Calculated properties

Cu3AsSe4 (Pmn21) was studied in DFT-r2SCAN (remark: the crystal is unstable), where its energy given off on taking up O2 equals 4.04 eV per molecule.
Within DFT-r2SCAN, OsAsP (P2/m, no. 10) (remark: the crystal is unstable) is found to have an energy given off on taking up O2 of 5.30 eV per molecule.
ScWN3 (R3c, no. 161) was studied in DFT-r2SCAN (remark: the crystal is unstable), where its energy given off on taking up O2 equals 7.36 eV per molecule.
Within r²SCAN+rVV10, NaAlTe2 (I4/mcm, no. 140) is found to have an energy given off on taking up O2 of 9.43 eV per molecule and a mass that the first step takes up as O2 of 1.0 %.